Formula & Space group & Case & Theory & Remark & ΔE_sub [eV] \\
\hline
Sc6P3As2Sb & P-1 & Hf substituting for Sc (next to 2 As, 3 P and 1 Sb), site fraction 1/18 & HSE06 & - & 0.44 \\
MnP-type tungsten phosphide & Pnma & Br substituting for P, site fraction 1/16 & r2SCAN & - & 4.02 \\
B4PAs2Sb & Pmm2 & N substituting for P, site fraction 1/8 & r2SCAN & - & 2.60 \\
orthorhombic calcium tin oxide & - & P substituting for O (next to 2 Ca and 2 Sn), site fraction 1/24 & r2SCAN & - & 7.03 \\
tungsten monoboride (WB) & C2/c & Pt substituting for W, site fraction 1/14 & rev-vdW-DF2 & doubtful: it includes the strain energy of another functional's geometry & 1.91 \\
Cu3Sn & P63/mmc & Ca substituting for Sn, site fraction 1/6 & mBEEF & doubtful: it includes the strain energy of another functional's geometry & 0.33 \\
RbGaBiH & P3m1 & Sn substituting for Bi, site fraction 1/9 & LDA & doubtful: it includes the strain energy of another functional's geometry & 0.70 \\
MoNi9Al2 & P4/mmm & Fe substituting for Ni (site 3 of 4), 1 in 36 & r2SCAN & - & 0.60 \\
ordered Mg0.5Hg0.5Se & P1 & Sb substituting for Hg (site 1 of 2), site fraction 1/8 & PBEsol & - & 1.05 \\
CaCuAl & P31m & Zn substituting for Al, 1 in 9 & MACE-MPA-0 (machine-learned potential) & - & 0.20 \\
Nb6SnSe8 & P-3 & Cl substituting for Se (6-fold site), site fraction 1/16 & BEEF-vdW & doubtful: it includes the strain energy of another functional's geometry & 0.61 \\
Ti5Pt3 & P-4m2 & Co substituting for Pt (12-fold site), 1 in 12 & MACE-MPA-0 (machine-learned potential) & - & 1.63 \\
MgNbPd6 & P4/mmm & Ti substituting for Nb, 1 in 4 & HSE06 & - & -0.55 \\
Cd2Hg2SSe3 & R3m & Te substituting for Se (next to 3 Cd and 1 Hg), 1 in 12 & optB88-vdW & doubtful: it includes the strain energy of another functional's geometry & 0.56 \\
Rb2LaOsO6 & Fm-3m & Ba substituting for La, 1 in 4 & PBEsol & - & 2.73 \\
SrPdSi3 & I4mm & Ge substituting for Si (5-fold site), site fraction 1/27 & HSE06 & - & -0.01 \\